{"formula": "H-covered Si(001)-2×1 with unrebonded SB steps", "case": "reaction Ge2H6(g) + H* → GeH3* + GeH4(g) (exchange with a surface group; the molecule's Ge atom gives one of its own H atoms to the leaving group, and takes the surface's) at a surface Si atom at a step's edge, 4.73 nm² cell", "xc": "ωB97M-V//r2SCAN+rVV10 with a CCSD(T) cluster correction", "remark": "not checked against measurements", "E_ads of the unreacted molecule (negative = bound) [eV]": -0.43, "E_rxn (separated products vs. separated reactants) [eV]": -0.05, "pre-desorption reaction energy, from separated reactants to adsorbed products [eV]": -0.32, "E_des of the gaseous product [eV]": 0.27}
{"formula": "α-quartz SiO2(0001) with 9.7 geminal silanols per nm²", "case": "etch step (*O)2Si(OH)2 + SF4(g) → (*O)2SiF(OH) + SF3(OH)(g) (SF4 replacing OH), 1.44 nm² cell", "xc": "ωB97M-V//r2SCAN+rVV10 with a CCSD(T) cluster correction", "remark": "not checked against measurements", "adsorption energy E_ads prior to reaction, with negative values for exothermic adsorption [eV]": -0.28, "reaction energy at infinite separation of both reactants and products [eV]": -0.34, "energy of the adsorbed product state with respect to the separated reactants [eV]": -0.28, "desorption energy (E_des) of the gas-phase product [eV]": -0.06}